With r²SCAN on r²SCAN+rVV10 geometries, we obtain for an F atom (bonded to 3 La of the surface) of reacted F2 (split into 2 × F (on La)) on hydroxyl-covered hexagonal La2O3(0001) bearing 10.0 OH groups per square nanometer (coverage 0.83 per nm²) (remark: one of several forms of this termination; the surface is metastable, as it has a lower form; other products may be lower) a Bader charge of F (ground state) of -0.82 e.
Calculations on a surface F atom (bonded to Al; 0.2 Å below the adsorbate-free surface's top heavy atom; one of 3 alike) beside intact adsorbed H2O on AlN(0001), with three F for every four top Al atoms (coverage 1.00 per nm²) with r²SCAN on r²SCAN+rVV10 geometries (remark: the slab has an unscreened polarization field; a bond of the surface opens) yield a Bader charge of F (ground state) of -0.87 e, a Bader charge of F (with the core hole, counting its charge) of -0.01 e and a range of the initial-state F 1s shifts over the like atoms (highest less lowest) of 0.23 eV.
With DFT (r2SCAN), we obtain for F migration by the interstitial mechanism in Ti2AlC (P63/mmc) (at the highest saddle for diffusion within the (001) plane, F next to 1 Al and 1 Ti, host Al displaced off the lattice sites) a Bader charge of F of -0.96 e and a Bader volume of F of 11.6 Å³.
Calculations on an F atom (in CF; bonded to C) of reacted CF2 (split into CF (on Al and O) and F (on Al)) on amorphous Al2O3 bearing 7.2 fluorine atoms per square nanometer (coverage 0.90 per nm²) with r²SCAN on r²SCAN+rVV10 geometries (remark: one small patch, and a learned potential made the glass; the surface is metastable, as it has a lower form; other products may be lower) yield a Bader charge of F (ground state) of -0.65 e, a Bader charge of F (with the core hole, counting its charge) of 0.06 e and an adsorbate's gain of Bader electrons with the core hole (which overstates the charge transfer) of 0.33.